First-principles data

When HfSnO4 (hafnium tin oxide) in Cmmm (+1% equibiaxial strain in (001)) is calculated with PET-OMAD-S (machine-learned potential), the total energy per atom referenced to zero strain is 2.474 meV atom⁻¹ and the mean in-plane stress σ∥ (positive = tensile) is 3.178 GPa.

We ran LDA on CuInSSe in I212121 (-4.5% equibiaxial strain in (001)) and found that its total energy per atom referenced to zero strain is 22.53 meV atom⁻¹ and its mean in-plane stress σ∥ (positive = tensile) is -3.740 GPa.